Computed values

* Fe1 Mg4 Se8 Te8 Zn11 (P3m1): r2SCAN largest local magnetic moment (spin contribution) 3.401 μB
* Cd1 Se2 Te3 Zn4(112̄0) slab (R3m), 6.3 Å thick film: r2SCAN E_vac − E_CBM 3.50 eV
* Ti3Ir2NiAl3 (P-62m), Sn substituting for Al, 1 in 9: optB88-vdW (remark: doubtful: it includes the strain energy of another functional's geometry) substitutional energy 0.95 eV
* PdNi4In (F-43m), Ga substituting for In, 1 in 4: r2SCAN substitutional energy 0.24 eV
* Bi2 Pd6 Sb1 Sr3 (P3̄m1), neutral Pd vacancy (V(Pd)), 36-atom supercell: HSE06 electronic density of states near the Fermi level (within about 0.4 eV) 0.268 states/eV per atom
* Cu2ZrSSeTe (C2/m), (001) surface, 21.1 Å film: HSE06 theoretical lowest direct band-gap energy E_dir 0.945 eV
* Au8 Cu1 (I4/mmm): HSE06 electronic density of states near the Fermi level (within about 0.4 eV) 0.235 states/eV per atom
* Al1 As2 Ga2 N1(010) slab (Cm), 3.7 Å thick film: HSE06 theoretical lowest direct band-gap energy E_dir 3.108 eV
* Ca1 In1 La2 (P4/mmm), neutral La antisite on the In site (La(In)), 32-atom host supercell, chemical potentials taken from the elemental phases: WC (remark: doubtful: it includes the strain energy of another functional's geometry) formation energy E_f 1.73 eV
* Al1 Mg14 Sn1 (Amm2), neutral Ar interstitial (Arᵢ), 32-atom supercell: PBEsol electronic density of states near the Fermi level (within about 0.4 eV) 0.388 states/eV per atom
* Al1 Cu2 Pt1(110) slab (F4̄3m), 6.3 Å thick film: HSE12s (remark: doubtful) electronic density of states near the Fermi level (within about 0.2 eV) 0.355 states/eV per atom
* ferroelectric LiTaO3 (R3c), Se substituting for O, 1 in 24: PBEsol (remark: doubtful: the cell isn't fully relaxed) substitutional energy 5.58 eV